Calculated properties

When Ta$_2$Se(001) on Ta$_2$C(10-10) is calculated with r2SCAN+rVV10, the work of separation W$_{sep}$ is 1.89 J/m^2, the minimum atom–atom distance between film and substrate is 2.51 Å and the work function of Ta$_2$Se minus that of Ta$_2$C is -0.05 eV.
When Im-3m Ir3Ge7(100) on Fm-3m LiBr(100) is calculated with r2SCAN+rVV10 with HSE06 band edges (remark: this method failed a lab check: a barrier's change between two metals on one substrate), the n-type Schottky barrier is 2.90 eV and the p-type Schottky barrier is 3.23 eV.